Calculated properties

r2SCAN+rVV10 predicts that the reaction O-Cu(dmap)* + H2 → O-CuH* + Hdmap (co-reactant's ligand exchange; following O-H* + Cu(dmap)2 → O-Cu(dmap)* + Hdmap; the grafted Cu is bonded to one O and one OH of the surface; dmap = 1-dimethylamino-2-propoxo) on hydroxylated (101) surface of α-cristobalite SiO₂, 4.9 OH nm⁻², all single silanols (surface cell area 1.63 nm²) (remark: not checked against measurements; the reference surface relaxed to a lower form) has an adsorption energy before reaction (negative if bound) of -0.06 eV, a net reaction energy including product desorption, from separated reactants to separated products of 2.01 eV, a pre-desorption reaction energy, from separated reactants to adsorbed products of 0.39 eV and a desorption energy of the gas-phase product of 1.61 eV.
HSE06-D3(BJ)//r2SCAN+rVV10 with a CCSD(T) cluster correction gives the reaction N-H* + PO(OMe)3 → N-PO(OMe)2* + MeOH (first ligand exchange) on (0001) surface of β-Si₃N₄ covered with NH₂ (6.0 nm⁻²) and NH (6.0 nm⁻²) (1.50 nm² surface cell) (remark: not checked against measurements) a reactant adsorption energy (negative if bound) of -0.68 eV, a reaction energy after byproduct desorption, relative to the separated reactants of -0.35 eV, a pre-desorption reaction energy E_rxn (vs. separated reactants) of -0.73 eV and an E_des of the gas-phase product of 0.38 eV.
r2SCAN+rVV10 predicts that the etch step HF(g) → F (on 1 In) + H (on 1 P) (HF splitting its H-F bond, starting over In and P) on bare InP(110) slab (1.47 nm² supercell) (remark: not checked against measurements) has a reactant adsorption energy (negative if bound) of -0.68 eV, a ΔE_rxn from isolated reactants to product of -0.77 eV and a reaction energy of the same dissociation, from separated reactants to the lowest product found (bonding may differ from the equation) of -0.93 eV.
r2SCAN+rVV10 gives the etch step (*Ge)(*GeH)2Ge(OCH3) + HCl(g) → (*Ge)(*GeH)GeCl(OCH3) + *GeH2 (HCl breaking the Ge-Ge chain bond) on H-Ge(110) surface with each top Ge atom singly terminated (1.36 nm² supercell) (remark: not checked against measurements) a reactant adsorption energy (negative if bound) of -0.38 eV and a ΔE_rxn from isolated reactants to product of 0.48 eV.